DFT (r2SCAN) run on orthorhombic TlReO4 (space group Pnma) finished: crystallographic density D_x = 6.91 g/cm^3, decomposition energy ΔE_d (compound minus competing phases) = 16 meV atom⁻¹, energy of cohesion = 5.14 eV/atom [experiment: TlReO4 (phase not stated): density 6.89 g/cm³]
r2SCAN, from the Fermi surface run on orthorhombic VCr2C2 (space group Cmcm) finished: average plasma frequency = 2.58 eV